DFT results

HSE06 predicts that a neutral platinum-on-bismuth antisite defect in BaPtBi (space group P-6m2) (24-atom cell) has a DOS near EF (about ±0.4 eV) of 0.517 states/eV per atom.
GGA-PBEsol gives a neutral carbon-site vacancy (site 2 of 2) in Ta3Nb2VC6 (space group C2/m) (36-atom cell) a DOS near EF (about ±0.4 eV) of 0.410 states/eV per atom.
r²SCAN gives a zirconium substitutional on hafnium in Hf2Cr3Si (space group P63/mmc) (1 in 12) a DOS near EF (about ±0.4 eV) of 0.875 states/eV per atom.
LDA predicts that CdAg5Al10 (space group Imm2) (middle pair) (remark: doubtful) has a DOS near EF (about ±0.4 eV) of 0.368 states/eV per atom.
HSE06 predicts that an antimony substitutional on niobium in Ba3Nb2S7 (space group I4/mmm) (1 in 4) has a DOS near EF (about ±0.4 eV) of 0.261 states/eV per atom.
HSE06 predicts that Y3AlN (space group Pm-3m) has a DOS near EF (about ±0.4 eV) of 0.339 states/eV per atom.
HSE06 predicts that a cadmium substitutional on aluminum in Au7Al3 (space group P63mc) (1 in 12) has a DOS near EF (about ±0.4 eV) of 0.233 states/eV per atom.
r²SCAN predicts that a nickel substitutional on aluminum in PtPd2Al (space group Fmmm) (1 in 8) has a DOS near EF (about ±0.4 eV) of 0.650 states/eV per atom, a DOS spin polarization near EF of -10.13 %, a net μ_spin per cell of 1.765 μ_B and a maximum site-projected spin moment of 1.173 μ_B.